Task: estimate the r2SCAN+rVV10 result for the band of the rock of CH2 bonded to two C (the highest in wavenumber of 5 such; one mode per cell) at the reacting site after the step O-H* + Ir(EtCp)(cod) → O-Ir(cod)* + EtCpH (cod = 1,5-cyclooctadiene) on α-cristobalite SiO2(101) with 4.9 single silanols per nm² (1.6 nm² cell) (remark: not checked against measurements; the product may have lower forms).
Answer: infrared intensity I⊥ (per cell, field perpendicular to the surface plane) 0.1 km/mol

Q: What does rev-vdW-DF2 give for the band of the bend of OH bonded to Ga (the higher in wavenumber of 2 such; one mode per cell) at the reacting site before the step O-ZrCl3* + H2O → O-ZrCl2(OH)* + HCl (earlier: ZrCl4 binds at O-H and loses Cl as HCl) on a-InGaZnO4 (6.9 OH/nm²) (1.2 nm² cell) (remark: not checked against measurements; one small patch, and a learned potential made the glass; other bonds also changed, which the equation doesn't show)?
A: The infrared intensity I⊥ (per cell, field perpendicular to the surface plane) is 15 km/mol.

Q: What does DFT-PBEsol give for the band of the umbrella of CH3 bonded to Pt (the lower in wavenumber of 2 such; 2 modes per cell) at the reacting site after the step Pt(MeCp)Me3 → C9H15Pt* + H* (Pt(MeCp)Me3 dissociates at a C-H bond of the ring's methyl) on bare Ru(0001) (1.0 nm² cell) (remark: not checked against measurements; the product may have lower forms)?
A: The infrared intensity I⊥ (per cell, field perpendicular to the surface plane) is 0.0 km/mol.

Q: What does rev-vdW-DF2 give for the band of the Si-O stretch of O bonded to two Hf and Si (one mode per cell) at the reacting site after the step SiCl4 → SiCl3* + Cl* on clean monoclinic HfO2(-111) surface (1.3 nm² cell) (remark: not checked against measurements; the product may have lower forms)?
A: The infrared intensity I⊥ (per cell, field perpendicular to the surface plane) is 140 km/mol.

Q: What does DFT-PBEsol give for the band of the symmetric N-H stretch of weakly hydrogen-bonded NH2 bonded to Hf and Si (one mode per cell) at the reacting site after the step N-H* + Hf(NMe2)4 → N-Hf(NMe2)3* + HNMe2 on β-Si3N4(0001) with 6.0 NH2 and 6.0 NH per nm² (1.5 nm² cell) (remark: not checked against measurements; the product may have lower forms; rough, from few k-points)?
A: The in-plane IR intensity per cell (x + y) is 24 km/mol.

Q: What does rev-vdW-DF2 give for the band of the wag of PH2 bonded to Ge (one mode per cell) at the reacting site after the step PH3(g) → PH2* + H* (at the two atoms of one dimer (bare Ge and bare Ge)) on clean Ge(001)-2×1 (2.6 nm² cell) (remark: not checked against measurements; the product may have lower forms)?
A: The infrared intensity I⊥ (per cell, field perpendicular to the surface plane) is 1.2 km/mol.

Q: What does r2SCAN+rVV10 give for the band of the scissor of NH2 bonded to two Mo (one mode per cell) at the reacting site after the step NH3 → NH2* + H* (NH3 dissociates at a bond to H) on bare Mo(110) (1.1 nm² cell) (remark: not checked against measurements; the product may have lower forms)?
A: The infrared intensity I⊥ (per cell, field perpendicular to the surface plane) is 33 km/mol.

Q: What does r2SCAN+rVV10 give for the band of the Si-H stretch of SiH2 bonded to Ge and Si (one mode per cell) at the reacting site after the step Si2H6(g) → Si2H5* + H* (at the two atoms of one dimer (bare Si and bare Ge)) on clean Si(001)-2×1 (2.4 nm² cell) (remark: not checked against measurements; the product may have lower forms)?
A: The infrared intensity I⊥ (per cell, field perpendicular to the surface plane) is 6.4 km/mol.

Task: estimate the r2SCAN+rVV10 result for the band of the skeletal bend at C bonded to Ni and O (mixed with the skeletal bend at Ni bonded to three C and three Rh; 2 modes per cell) at the reacting site after the step Ni(CO)4 → Ni(CO)3* + CO* on bare Rh(111) (1.0 nm² cell) (remark: not checked against measurements; the product may have lower forms).
Answer: infrared intensity I⊥ (per cell, field perpendicular to the surface plane) 0.0 km/mol

Task: estimate the r2SCAN+rVV10 result for the band of the C-C stretch of CH bonded to two C and W (the 2nd highest in wavenumber of 3 such; one mode per cell) at the reacting site after the step aniline → NHPh* + H* (aniline dissociates at a bond to H) on bare W(110) (1.1 nm² cell) (remark: not checked against measurements; the product may have lower forms).
Answer: infrared intensity I⊥ (per cell, field perpendicular to the surface plane) 0.0 km/mol

Q: What does r2SCAN+rVV10 give for the band of the O-H stretch of hydrogen-bonded OH bonded to two Al (the higher in wavenumber of 2 such; one mode per cell) at the reacting site before the step O-H* + O-HfCl3* → (O)2HfCl2* + HCl (earlier: HfCl4 binds at O-H and loses Cl as HCl) on (0001)-oriented α-Al2O3 with a hydroxylated surface (15.3 bridging OH sites/nm²) (1.4 nm² cell) (remark: not checked against measurements)?
A: The infrared intensity I⊥ (per cell, field perpendicular to the surface plane) is 67 km/mol.

Q: What does r2SCAN+rVV10 give for the band of the antisymmetric Mo-O stretch of O bonded to Ga and Mo (one mode per cell) at the reacting site after the step MoO2Cl2 → MoO2Cl* + Cl* on pristine GaAs(110) (1.4 nm² cell) (remark: not checked against measurements; the product may have lower forms)?
A: The infrared intensity I⊥ (per cell, field perpendicular to the surface plane) is 0.0 km/mol.

Q: What does DFT-PBEsol give for the band of the rock of BH2 bonded to two Si (mixed with the twist of BH2 bonded to two Si; one mode per cell) at the reacting site after the step B2H6(g) → BH3* + BH3(g) (at the two atoms of one dimer (bare Si and bare Si)) on otherwise H-covered Si0.25Ge0.75(001)-2×1 (2.5 nm² cell) (remark: not checked against measurements; the product may have lower forms; rough, from few k-points)?
A: The in-plane IR intensity per cell (x + y) is 160 km/mol.

Q: What does r2SCAN+rVV10 give for the band of the wag of NH2 bonded to Al (the lower in wavenumber of 2 such; one mode per cell) at the reacting site after the step N-H* + HfCl4 → N-HfCl3* + HCl on saturated AlN(10-10) with one Al–NH2 bond per topmost Al and one N–H bond per topmost N (0.9 nm² cell) (remark: not checked against measurements; noisy force constants; the product may have lower forms; less sure, as it couples to atoms that were held)?
A: The infrared intensity I⊥ (per cell, field perpendicular to the surface plane) is 15 km/mol.

Q: What does rev-vdW-DF2 give for the band of the wag of CH2 bonded to C and Ru (2 modes per cell) at the reacting site after the step Ru(dmbd)(CO)3 → Ru(dmbd)(CO)2* + CO* (dmbd = 2,3-dimethylbutadiene) on bare Al(111) (1.1 nm² cell) (remark: not checked against measurements; the product may have lower forms)?
A: The infrared intensity I⊥ (per cell, field perpendicular to the surface plane) is 0.6 km/mol.

Task: estimate the DFT-PBEsol result for the band of the antisymmetric Mo-O stretch of O bonded to Ir and Mo (one mode per cell) at the reacting site before the step MoO2Cl* → MoO2* + Cl* (earlier: MoO2Cl2 dissociates at its bond to Cl) on bare Ir(111) (1.0 nm² cell) (remark: not checked against measurements).
Answer: infrared intensity I⊥ (per cell, field perpendicular to the surface plane) 0.0 km/mol